Compound & Space group & Theory & Density [g/cm^3] & Energy relative to competing phases [meV atom⁻¹] & Atomisation energy per atom [eV/atom] & Electronic DOS g(EF) [per eV per atom] \\
\hline
Sc4C2I5 & C2/m & r2SCAN+rVV10 & 4.96 & 60 & 4.72 & 0.11 \\